DFT results

Q: What does r2SCAN meta-GGA give for TaFeRuGa (#216) (at 300 K)?
A: The phononic part of the thermal conductivity is 21 W/m-K, the isotope-pure lattice thermal conductivity (LTC) is 23 W/m-K, the lattice thermal conductivity at a grain size of 100 nm is 13 W/m-K, the phonon thermal diffusivity is 7.5 mm²/s, the volumetric heat capacity at constant volume is 2.80 MJ/(m³ K) and the heat-capacity-weighted relative anharmonic linewidth (% of phonon frequency) is 0.31.

Task: estimate the HSE06+SOC result for conduction electrons in AuGeAs (#5).
Answer: 900 K Seebeck coefficient when doped to 1e+18 carriers per cubic centimeter -35 μV/K, 900 K Seebeck coefficient when doped to 1e+19 carriers per cubic centimeter -308 μV/K, 900 K Seebeck coefficient when doped to 1e+20 carriers per cubic centimeter -256 μV/K and 900 K Seebeck coefficient when doped to 1e+21 carriers per cubic centimeter -114 μV/K